the reaction CoCl2* + SiCl3* → CoCl* + SiCl4* on Co/Si-terminated CoSi(100) | harmonic transition-state theory on optB88-vdW//rev-vdW-DF2 (remark: the same calculation in rev-vdW-DF2 missed its lab check on barriers) | base-10 logarithm of the per-site forward rate constant in s⁻¹ at 200 °C and unit coverages: -4.0 | base-10 logarithm of the per-site forward rate constant in s⁻¹ at 300 °C and unit coverages: -0.8 | base-10 logarithm of the per-site forward rate constant in s⁻¹ at 400 °C and unit coverages: 1.4
the reaction CH2NH* → CHNH* + H* on Mo(111) | optB88-vdW//rev-vdW-DF2 (remark: not checked against measurements) | surface reaction energy ΔE, each adsorbate in its own cell: 0.03 eV
amorphous InGaZnO4 of low density (5.53 g/cm³), H atom (of a hydroxyl; nearest O at 0.981 and 2.05 Å; its O has Ga at 2.03 Å (which has 5 O), In at 2.08 Å (4 O)) at interstitial H (charge +1; as a hydroxyl; nearest metals Ga at 2.4 Å, In at 2.7 Å, Ga at 2.8 Å, Zn at 2.9 Å and In at 3.5 Å) | r²SCAN (remark: such values missed their lab check, which had only other elements; a learned potential made the glass) | C_Q(²H): 0.252 MHz | asymmetry parameter η of the electric field gradient tensor: 0.09
the Σ9 (771)/(-5-57)[1-10] asymmetric tilt grain boundary in diamond-cubic Ge | r²SCAN (remark: not checked against measurements; a lower structure may exist) | γ_GB: 0.439 J/m2 | volume expansion per unit grain boundary area: 0.10 Å
gas-phase dipolar dissociation e⁻ + FeCl2(CO)2 → FeCl2(CO)⁻ + CO⁺ + e⁻ | ωB97M-V//ωB97X-D3(BJ) (remark: not checked against measurements) | E_th (thermochemical, 0 K): 12.45 eV
Li-Zr co-doped wurtzite GaN with 12.5% Li and 25% Zr on the cation sites, fully relaxed, single Ga30Zr12Li6N48 SQS | r2SCAN+rVV10 (remark: not checked against measurements) | static relative permittivity ε_r normal to c at constant strain: 11.40 | ε_∥(0) for E ∥ c at fixed strain: 18.49
α-quartz silica, O vacancy, charge 0, atom: O with 2 Si at 1.61 Å, 3.5 Å from the defect | PBEsol ΔSCF on r2SCAN geometries (remark: such values missed their lab check) | ΔBE(O 1s) vs. defect-free bulk: -0.09 eV
beta-silicon nitride, P substituting for Si, net magnetization 0 μB (q = -1), 1 μB (q = -2) | DD-r2SCAN (remark: it has rearranged away from the named sites; one charge is never the lowest (negative U); from an extrapolated curve; such barriers missed their lab check, and real ones can be far lower) | ΔE_b for electron capture, q = -1 (classical, from potential energy curves along the configuration coordinate): 0.09 eV | non-radiative electron-capture barrier by Marcus theory, starting from charge state -1: 0.09 eV | nonradiative hole capture barrier in the Marcus approximation, charge state -2 before capture: 1.76 eV